DFT results

We ran HSE06 ΔSCF on r²SCAN+rVV10 geometries on a surface Zn atom (bonded to 3 O, and to O of the adsorbate; 1.5 Å below the adsorbate-free surface's top heavy atom) beside intact adsorbed CO2 on bare non-crystalline InGaZnO₄ (coverage 0.86 per nm²) (remark: its lab check passed, but had no case like this; one small patch, and a learned potential made the glass; a bond of the surface opens) and found that its Zn 2p3/2 chemical shift referenced to the substrate's own Zn 2p3/2 line is 0.33 eV.